Simulation summary

Task: estimate the r²SCAN+rVV10 result for the (001) surface plane of Ba$_3$SnS (Pnma, orthorhombic).
Answer: surface energy 0.6 J m⁻²